Computed values

Q: What does B2GP-PLYP-D3(BJ)//ωB97X-D3(BJ) give for the gas-phase dissociation InCl2(NMe3) → InCl2 + NMe3 (remark: not checked against measurements)?
A: The bond dissociation energy (BDE) at 0 K is 1.20 eV.

Q: What does transition-state theory on HSE06-D3(BJ)//r2SCAN+rVV10 give for the reaction SiH4(g) → SiH3* + H* (dissociative adsorption; SiH3 goes to the C atom and H to the Si atom) at an atom of a step's edge and the lower terrace's nearest (bare C and bare Si) on H-covered 4H-SiC(0001) with bilayer steps, apart from the reacting sites (slab model with a 2.62 nm² lateral cell) (remark: r2SCAN+rVV10 missed its lab check on barriers)?
A: The decadic logarithm of the rate per available site in 1/s, from the gas phase over the barrier, at 1 Torr and 1100 °C is 4.3, the decadic logarithm of the rate per available site in 1/s, from the gas phase over the barrier, at 1 Torr and 1350 °C is 4.4 and the decadic logarithm of the rate per available site in 1/s, from the gas phase over the barrier, at 1 Torr and 1600 °C is 4.4.